First-principles data

1. YFe2GeP (I4mm, No. 107): r2SCAN lattice constant a 3.899 Å, c 9.656 Å
2. KICl2 (R-3m): r2SCAN lattice constant a 4.983 Å, c 23.33 Å
3. MgHgTe2 (magnesium mercury telluride) (Pmn2_1, No. 31): PBEsol lattice constant a 4.604 Å, unit cell dimension b 9.136 Å, c 6.463 Å, volumetric mass density 5.864 g/cm3, mean NN distance 2.796 Å, mean bond length at the Hg site for 4-fold coordination 2.822 Å
4. InGa5As3Sb3 (Pmm2, No. 25): r2SCAN lattice constant a 4.223 Å, unit cell dimension b 4.224 Å, c 17.93 Å
5. InGaSeTe (P3m1, No. 156): r²SCAN+D3(BJ) lattice constant a 4.043 Å, c 25.40 Å
6. SnGe (tin germanide) (R3m, No. 160): r2SCAN lattice constant a 4.334 Å, c 42.49 Å
7. W2TiMoTe8 (P3m1): r²SCAN+rVV10 lattice constant a 3.585 Å, c 28.25 Å
8. Sc5As4Se (I4/m, No. 87): r2SCAN lattice constant a 8.652 Å, c 5.469 Å
9. Ca2Bi2O7 (calcium bismuth oxide) (Imma, No. 74): HSE06 lattice constant a 7.634 Å, unit cell dimension b 10.62 Å, c 7.644 Å, volumetric mass density 6.538 g/cm3, mean NN distance 2.122 Å, mean bond length at the Bi site for 6-fold coordination 2.079 Å
10. tetragonal PTO (P4mm, No. 99), silver incorporated on the titanium sublattice, substitution level 1/8: r2SCAN lattice constant a 3.850 Å, c 4.505 Å, mean dopant-site bond length (CN = 5) 2.068 Å, relative variation of the volume per atom 0.812 %
11. CaPd2Sb (Pnma), Ba substituting for Ca, 1 in 8: r2SCAN lattice constant a 7.697 Å, unit cell dimension b 7.177 Å, c 6.213 Å, mean dopant-site bond length (CN = 11) 3.375 Å, relative variation of the volume per atom 1.889 %
12. GaAl7P7As (Cm, No. 8), silicon incorporated on the aluminum sublattice (site 5 of 7), doped with 14.3% silicon: r2SCAN lattice constant a 25.25 Å, unit cell dimension b 3.884 Å, c 6.699 Å, mean dopant-site bond length (CN = 4) 2.310 Å, relative variation of the volume per atom -1.685 %
13. Zr4CoPt intermetallic (P4/mcc, No. 124): r2SCAN lattice constant a 6.484 Å, c 5.507 Å, volumetric mass density 8.879 g/cm3, mean NN distance 2.710 Å, minimum distance between any two atoms 2.701 Å
14. Sc2NS (P63/mmc): r2SCAN lattice constant a 3.361 Å, c 11.73 Å, volumetric mass density 3.933 g/cm3, mean NN distance 2.359 Å, minimum distance between any two atoms 2.274 Å
15. Hf2WTiC4 (hafnium tungsten titanium carbide) (R3m, No. 160), selenium incorporated on the carbon sublattice (next to 3 Hf and 3 W), substitution level 1/16: r2SCAN lattice constant a 3.226 Å, c 31.43 Å, mean dopant-site bond length (CN = 6) 2.520 Å, relative variation of the volume per atom 4.386 %
16. WB (tungsten monoboride) (C2/c, No. 15), cadmium incorporated on the tungsten sublattice, substitution level 1/14: r2SCAN lattice constant a 3.195 Å, unit cell dimension b 8.504 Å, c 3.089 Å, mean dopant-site bond length (CN = 7) 2.452 Å, relative variation of the volume per atom 1.409 %
17. Ti15BiGa8N8 (titanium bismuth gallium nitride) (P3m1, No. 156): r2SCAN lattice constant a 6.043 Å, c 13.62 Å
18. VCo2NiSi5 (vanadium cobalt nickel silicide) (P3m1, No. 156), indium incorporated on the silicon sublattice (site 1 of 5), substitution level 1/20: r2SCAN lattice constant a 3.790 Å, c 9.490 Å, mean dopant-site bond length (CN = 10) 2.647 Å, relative variation of the volume per atom 2.232 %
19. In8P6AsSb (Pm, No. 6): r2SCAN lattice constant a 7.363 Å, unit cell dimension b 4.252 Å, c 14.11 Å
20. Sc4ZrNi2Bi intermetallic (Fmmm, No. 69), silver incorporated on the bismuth sublattice, substitution level 1/4: r2SCAN lattice constant a 9.713 Å, unit cell dimension b 9.721 Å, c 13.75 Å, mean dopant-site bond length (CN = 10) 3.048 Å, relative variation of the volume per atom -0.939 %
21. RbCuO (rubidium copper oxide) (I4/mmm, No. 139), radium incorporated on the rubidium sublattice, substitution level 1/12: r2SCAN lattice constant a 9.496 Å, c 5.834 Å, mean dopant-site bond length (CN = 4) 2.745 Å, relative variation of the volume per atom 0.636 %
22. AlSbO4 (aluminum antimonate) (Pnc2, No. 30): r2SCAN lattice constant a 4.881 Å, unit cell dimension b 4.487 Å, c 5.513 Å, volumetric mass density 5.851 g/cm3, mean NN distance 1.902 Å, mean bond length at the Al site for 6-fold coordination 1.932 Å
23. Sc3As2Se (C2/m, No. 12), tin incorporated on the arsenic sublattice, substitution level 1/10: r2SCAN lattice constant a 6.730 Å, unit cell dimension b 11.68 Å, c 3.889 Å, mean dopant-site bond length (CN = 6) 2.823 Å, relative variation of the volume per atom 1.671 %
24. La2Ni4AgGe3 (lanthanum nickel silver germanide) (C222, No. 21): r2SCAN lattice constant a 5.981 Å, unit cell dimension b 6.003 Å, c 9.719 Å